Computed values

Formula, Space group, System, Functional, Remark, Result
InAl3P2Sb2, "P3m1, #156", "(11-20) face, slab thickness = 10.4 Å", LDA, -, ionization potential 5.16 eV
Nb2Cr3Fe, "R-3m, #166", "Mo-for-Nb substitution, on 1 of 8 sublattice sites", PBEsol, -, average DOS within approximately ±0.4 eV of the Fermi level 1.317 states/eV per atom; spin polarisation near the Fermi level 3.75 %; total spin moment per cell 5.393 Bohr magnetons; largest atomic spin magnetic moment 0.892 Bohr magnetons
LaUW2B8, "Amm2, #38", -, PET-OMat-S (machine-learned potential), -, "speed of sound (shear waves, polycrystal) 4.092 km s⁻¹; θD from the mean sound velocity 603.8 K"
CrCuAl2, "P4/mmm, #123", "neutral Al on the Cr site, 32-atom supercell", r2SCAN, -, average DOS within approximately ±0.4 eV of the Fermi level 0.425 states/eV per atom; spin polarisation near the Fermi level 8.55 %; total spin moment per cell 18.75 Bohr magnetons; largest atomic spin magnetic moment 2.813 Bohr magnetons
SnCd2HgS4, "I-4, #82", -, LDA, -, formation energy from the elements -0.48 eV per atom
FeCoNi2, "P-3m1, #164", -, MEAM (force field), without LO-TO splitting, highest Γ-point phonon frequency 279 cm^-1
Sc2PtRh7In6, Pm, -, HSE06, -, atomic volume 16.5 Å3/atom
copper(III) fluoride, "Im-3, #204", "Pt-for-Cu substitution, on 1 of 8 sublattice sites", r²SCAN+D3(BJ), -, average DOS within approximately ±0.4 eV of the Fermi level 0.427 states/eV per atom
MgZrZn2, "Fm-3m, #225", "(1 1 0) face, slab thickness = 11.5 Å", HSEsol, -, average DOS within approximately ±0.2 eV of the Fermi level 0.405 states/eV per atom
Sc2Cu2Bi, "P4/mbm, #127", -, MACE-MPA-0 (machine-learned potential), -, atomic volume 19.2 Å3/atom
TaNb6Mo2, "C2/m, #12", "(1 0 0) face, slab thickness = 9.7 Å", HSE06, -, average DOS within approximately ±0.2 eV of the Fermi level 0.713 states/eV per atom
AlSiO3, P-31m, "(10-10) surface, 12.3 Å film", r²SCAN+D4, -, γ_surf 1.72 J/m2
MnNi3S4, "P-43m, #215", "Se-for-S substitution, on 1 of 16 sublattice sites", r²SCAN+rVV10+SOC, -, substitution energy 0.48 eV
MgPt4PdSb, "P4/mmm, #123", "neutral Sb on the Pt site, 28-atom supercell, referenced to the pure elements", PET-MAD-S 1.6 (machine-learned potential), -, formation energy E_f 0.86 eV
MgSc5N6, "C2/m, #12", "(0 1 0) face, slab thickness = 14.2 Å", PBEsol, -, average DOS within approximately ±0.2 eV of the Fermi level 0.384 states/eV per atom
Ba2Pt2Al, "R-3m, #166", "(10-10) face, slab thickness = 7.5 Å", r2SCAN, -, average DOS within approximately ±0.2 eV of the Fermi level 0.605 states/eV per atom